DFT results

Within PET-OMAD-S (machine-learned potential), cubic perovskite CaCsF<sub>3</sub> is found to have a speed of sound (longitudinal, polycrystalline) of 4.683 km s⁻¹, a transverse sound velocity v<sub>t</sub> of the polycrystalline aggregate of 2.662 km s⁻¹ and an elastic Debye temperature θ<sub>D</sub> of 335.5 K. orthorhombic ordered Si<sub>0.5</sub>Ge<sub>0.5</sub> in Pmma, #51 (-0.5% (001) biaxial strain) was studied in PBEsol, where its speed of sound (longitudinal, polycrystalline) equals 6.337 km s⁻¹, its transverse sound velocity v<sub>t</sub> of the polycrystalline aggregate equals 3.783 km s⁻¹ and its elastic Debye temperature θ<sub>D</sub> equals 450.7 K.